Task: estimate the r²SCAN result for the lanthanum tungsten oxide La$_2$W$_2$O$_9$ (P$\bar{1}$).
Answer: bulk modulus 103 GPa

Task: estimate the HSE result for YIn2B3O9 (C2/c).
Answer: calculated least direct gap 5.14 eV, calculated band gap with spin-orbit coupling 5.07 eV, density 5.32 g/cm³ and energy above competing phases 78 meV/atom

Q: What does r²SCAN give for the niobium vanadium germanide Nb$_5$VGe$_5$ (I222)?
A: The energy of formation is -0.46 eV/atom.

Task: estimate the r²SCAN result for Nb$_3$Co$_2$Au$_3$ intermetallic (Pmma).
Answer: energy of formation -0.03 eV/atom